Simulation summary

alpha-GaN, Ga-site Li next to N-site P, charge +1, spin 1/2, about C1 symmetry, nucleus: Li with 3 N at 1.88 to 2.00 Å, 1 P at 2.28 Å and 3 Ga at 2.49 to 2.72 Å, part of the defect, 2.28 Å from the atom with the most spin by DFT-HSE06 (remark: this charge is never the stable one) → l = 1 component of the spin population in the atom's PAW sphere -0.001 electrons